First-principles data

At the HSE06 ΔSCF on r²SCAN geometries level, a hydroxyl's O at interstitial H (charge -1; with two electrons trapped on metals) in amorphous indium-gallium oxide (1:5 In:Ga) (remark: a learned potential made the glass; some sites may ionize in a larger cell; some sites aren't minima in HSE06; most sites include a lasting rearrangement of the glass; most sites are probably less stable than at charge +1) shows a scatter (1σ) of the core-level O 1s binding-energy shift (over 33 sites) of 0.50 eV. At the HSE06 ΔSCF on r²SCAN geometries level, a hydroxyl's O at interstitial H (charge +1) in amorphous In-Ga-Zn oxide (In:Ga:Zn = 3:2:1) (remark: a learned potential made the glass; some sites include a lasting rearrangement of the glass) shows a scatter (1σ) of the core-level O 1s binding-energy shift (over 32 sites) of 0.38 eV. At the r²SCAN ΔSCF level, a hydroxyl's O at an O vacancy holding two H (charge +2) in amorphous indium-gallium oxide (2:1 In:Ga) (remark: a learned potential made the glass; some sites include a lasting rearrangement of the glass) shows a scatter (1σ) of the core-level O 1s binding-energy shift (over 8 sites) of 0.39 eV. According to HSE06 ΔSCF on r²SCAN geometries, a hydroxyl's O at interstitial H (charge -1; with two electrons trapped on metals) in InGaZnO<sub>4</sub> in a low-density amorphous state at 4.75 g/cm³ (remark: a learned potential made the glass; some sites may ionize in a larger cell; some sites aren't minima in HSE06; some sites include a lasting rearrangement of the glass; most sites are probably less stable than at charge +1) has a scatter (1σ) of the core-level O 1s binding-energy shift (over 34 sites) of 0.53 eV.